According to harmonic transition-state theory on optB88-vdW//rev-vdW-DF2, the step in which adsorbed cyclo[C(CH2CH3)(SiCl2)CHCHCHCH] gives up Cl to the mixed Ni/Si-terminated NiSi(010) surface (axes b < a < c), leaving cyclo[C(CH2CH3)(SiCl)CHCHCHCH]* (remark: the same calculation in rev-vdW-DF2 missed its lab check on barriers; the saddle has no imaginary mode on a rigid slab) has a log10 of the rate constant of the forward reaction in s⁻¹ at 200 °C of 9.0, a log10 of the rate constant of the forward reaction in s⁻¹ at 300 °C of 9.6, a log10 of the rate constant of the forward reaction in s⁻¹ at 400 °C of 10.1 and a log10 of the reverse rate constant in s⁻¹ at 300 °C, per site at unit coverages of 8.2.
According to harmonic transition-state theory on RPBE//rev-vdW-DF2, the reaction Ru(cymene)(chd)* + O* → Ru(chd)* + cyclo[C(CH(CH3)2)CHCHC(CH3)(O)CHCH]* on Ru(10-15) (chd: 1,3-cyclohexadiene, cymene: p-cymene) (remark: an adsorbate's ring lies on the surface, and has nearly left its metal; the barrier may be far too high, as the path may not begin at the reactant's lowest pose) has a log10 of the forward rate coefficient in s⁻¹ per surface site at 200 °C, for unit coverages of the reactants of -20.8, a log10 of the forward rate coefficient in s⁻¹ per surface site at 300 °C, for unit coverages of the reactants of -14.9 and a log10 of the forward rate coefficient in s⁻¹ per surface site at 400 °C, for unit coverages of the reactants of -10.8.
At the harmonic transition-state theory on RPBE//rev-vdW-DF2 level, the reaction CH3CH2OH* → CH2CH2OH* + H* on Ir(111) precovered with 7.8 Cl per nm² (1.03 nm² cell) (remark: the layer rearranges into a higher form than its reference, and a lower one may exist; the barrier may be too high, as the path starts above the reactants' lowest state; the search may have missed a lower arrangement of the layer; the reactant is unbound in this method, so this means little) shows a log10 of the rate constant of the forward reaction in s⁻¹ at 200 °C of -7.5, a log10 of the rate constant of the forward reaction in s⁻¹ at 300 °C of -4.2 and a log10 of the rate constant of the forward reaction in s⁻¹ at 400 °C of -1.9.
At the harmonic transition-state theory on optB88-vdW//rev-vdW-DF2 level, the reaction Al(CH3)* → Al* + CH3* on Al/Cu-terminated θ-CuAl2(101) (remark: the same calculation in rev-vdW-DF2 missed its lab check on barriers) shows a log10 of the rate constant of the forward reaction in s⁻¹ at 200 °C of 3.7, a log10 of the rate constant of the forward reaction in s⁻¹ at 300 °C of 5.0, a log10 of the rate constant of the forward reaction in s⁻¹ at 400 °C of 6.0 and a log10 of the reverse rate constant in s⁻¹ at 300 °C, per site at unit coverages of 6.3.
According to harmonic transition-state theory on RPBE//rev-vdW-DF2, iodine loss from adsorbed SiI3CH3 (SiI3CH3* → SiI2CH3* + I*) on the Si/Ti-terminated C54-TiSi2(131) slab with bulk axes a < b < c (remark: an adsorbate has partly split; it probably has a faster way to split; further bonds break past the saddle) has a log10 of the rate constant of the forward reaction in s⁻¹ at 200 °C of 12.2, a log10 of the rate constant of the forward reaction in s⁻¹ at 300 °C of 12.3 and a log10 of the rate constant of the forward reaction in s⁻¹ at 400 °C of 12.3.
According to harmonic transition-state theory on RPBE//rev-vdW-DF2, the reaction Mo(CH2CHCH2)Cp(CO)2* → Mo(CH2CHCH2)(CO)2* + (Cp)* on Mo(321) (remark: an adsorbate's ring lies on the surface, and has nearly left its metal) has a log10 of the rate constant of the forward reaction in s⁻¹ at 200 °C of 9.2, a log10 of the rate constant of the forward reaction in s⁻¹ at 300 °C of 9.9 and a log10 of the rate constant of the forward reaction in s⁻¹ at 400 °C of 10.5.
At the harmonic transition-state theory on RPBE//rev-vdW-DF2 level, the elementary step HfH(NH2)F* → Hf(NH2)F* + H* at the Hf/N-terminated (100) surface of HfN shows a log10 of the rate constant of the forward reaction in s⁻¹ at 200 °C of 6.5, a log10 of the rate constant of the forward reaction in s⁻¹ at 300 °C of 7.7, a log10 of the rate constant of the forward reaction in s⁻¹ at 400 °C of 8.6 and a log10 of the reverse rate constant in s⁻¹ at 300 °C, per site at unit coverages of 9.0.
At the harmonic transition-state theory on r2SCAN+rVV10//rev-vdW-DF2 level, the reaction Al(C2H5)I* → Al(C2H5)* + I* on Al/Cu-terminated η2-CuAl(001) (axes b < c < a) (remark: the same calculation in rev-vdW-DF2 missed its lab check on barriers; the saddle has no imaginary mode on a rigid slab) shows a log10 of the rate constant of the forward reaction in s⁻¹ at 200 °C of 9.6, a log10 of the rate constant of the forward reaction in s⁻¹ at 300 °C of 10.1, a log10 of the rate constant of the forward reaction in s⁻¹ at 400 °C of 10.4 and a log10 of the reverse rate constant in s⁻¹ at 300 °C, per site at unit coverages of 10.7.
At the harmonic transition-state theory on rev-vdW-DF2 level, the surface step ZrI4* + AlI3* → AlI4* + ZrI3* at the Al-terminated (110) facet of D0_23-type ZrAl3 (remark: this method missed its lab check on barriers; the path's real top is probably higher; only an estimate, as no saddle converged; further bonds break past the saddle) shows a log10 of the forward rate coefficient in s⁻¹ per surface site at 200 °C, for unit coverages of the reactants of -1.6, a log10 of the forward rate coefficient in s⁻¹ per surface site at 300 °C, for unit coverages of the reactants of 1.1, a log10 of the forward rate coefficient in s⁻¹ per surface site at 400 °C, for unit coverages of the reactants of 3.1 and a log10 of the reverse rate constant in s⁻¹ at 300 °C, per site at unit coverages of 13.1.
At the harmonic transition-state theory on RPBE//rev-vdW-DF2 level, the reaction Mo(cyclo[CCHCHCHCH])* → Mo* + cyclo[CCHCHCHCH]* on Mo/Si-terminated tetragonal MoSi2(110) (remark: DFT didn't follow the whole path) shows a log10 of the rate constant of the forward reaction in s⁻¹ at 200 °C of -11.9, a log10 of the rate constant of the forward reaction in s⁻¹ at 300 °C of -7.7, a log10 of the rate constant of the forward reaction in s⁻¹ at 400 °C of -4.7 and a log10 of the reverse rate constant in s⁻¹ at 300 °C, per site at unit coverages of 7.3.
At the harmonic transition-state theory on optB88-vdW//rev-vdW-DF2 level, the reaction Pt(CO)* → Pt* + CO* on Pt(111) (remark: the same calculation in rev-vdW-DF2 missed its lab check on barriers) shows a log10 of the rate constant of the forward reaction in s⁻¹ at 200 °C of 6.1, a log10 of the rate constant of the forward reaction in s⁻¹ at 300 °C of 7.2, a log10 of the rate constant of the forward reaction in s⁻¹ at 400 °C of 8.0 and a log10 of the reverse rate constant in s⁻¹ at 300 °C, per site at unit coverages of 10.7.
According to harmonic transition-state theory on RPBE//rev-vdW-DF2, the reaction Ni(tmeda)Cl2* + Al* → Ni(tmeda)Cl* + AlCl* on Al/Ni-terminated NiAl(110) precovered with 12.2 Al per nm² (1.64 nm² cell, tmeda: tetramethylethylenediamine) (remark: an adsorbed state may be short-lived; it may split as it lands; the surface itself rearranges; may be too fast, as any rise to the separated fragments isn't counted) has a log10 of the forward rate coefficient in s⁻¹ per surface site at 200 °C, for unit coverages of the reactants of 7.3, a log10 of the forward rate coefficient in s⁻¹ per surface site at 300 °C, for unit coverages of the reactants of 8.2 and a log10 of the forward rate coefficient in s⁻¹ per surface site at 400 °C, for unit coverages of the reactants of 8.8.
According to harmonic transition-state theory on r2SCAN+rVV10//rev-vdW-DF2, the reaction SiClN(C(CH3)(NCH3))(CH3)* → SiN(C(CH3)(NCH3))(CH3)* + Cl* on Sc/Si-terminated ScSi(010) (axes c < a < b) (remark: the same calculation in rev-vdW-DF2 missed its lab check on barriers; no saddle was found on the path) has a log10 of the rate constant of the forward reaction in s⁻¹ at 200 °C of 13.0, a log10 of the rate constant of the forward reaction in s⁻¹ at 300 °C of 13.0, a log10 of the rate constant of the forward reaction in s⁻¹ at 400 °C of 13.1 and a log10 of the reverse rate constant in s⁻¹ at 300 °C, per site at unit coverages of 1.8.
At the harmonic transition-state theory on optB88-vdW//rev-vdW-DF2 level, the reaction Rh(EtCp)* + O* → Rh* + cyclo[C(CH2CH3)CH(O)CHCHCH]* on Rh(100) (remark: the same calculation in rev-vdW-DF2 missed its lab check on barriers; the saddle is only one stage's, and another may be higher; DFT didn't follow the whole path) shows a log10 of the forward rate coefficient in s⁻¹ per surface site at 200 °C, for unit coverages of the reactants of -6.7, a log10 of the forward rate coefficient in s⁻¹ per surface site at 300 °C, for unit coverages of the reactants of -3.4, a log10 of the forward rate coefficient in s⁻¹ per surface site at 400 °C, for unit coverages of the reactants of -1.1 and a log10 of the reverse rate constant in s⁻¹ at 300 °C, per site at unit coverages of 2.7.
At the harmonic transition-state theory on r2SCAN+rVV10//rev-vdW-DF2 level, CF4* dissociation to CF3* + F* at the (110) surface of tungsten (remark: the same calculation in rev-vdW-DF2 missed its lab check on barriers) shows a log10 of the rate constant of the forward reaction in s⁻¹ at 200 °C of -0.1, a log10 of the rate constant of the forward reaction in s⁻¹ at 300 °C of 2.2, a log10 of the rate constant of the forward reaction in s⁻¹ at 400 °C of 3.8, a log10 of the reverse rate constant in s⁻¹ at 300 °C, per site at unit coverages of -13.7 and a base-10 logarithm of the reactive sticking coefficient at 300 °C of -10.8.
According to harmonic transition-state theory on r2SCAN+rVV10//rev-vdW-DF2, the reaction SiH2Br2* → SiHBr2* + H* on Si-terminated HfSi(210) (axes b < c < a) (remark: the same calculation in rev-vdW-DF2 missed its lab check on barriers; it probably has a faster way to split) has a log10 of the rate constant of the forward reaction in s⁻¹ at 200 °C of 9.0, a log10 of the rate constant of the forward reaction in s⁻¹ at 300 °C of 9.7, a log10 of the rate constant of the forward reaction in s⁻¹ at 400 °C of 10.2, a log10 of the reverse rate constant in s⁻¹ at 300 °C, per site at unit coverages of 8.2 and a base-10 logarithm of the reactive sticking coefficient at 300 °C of 0.0.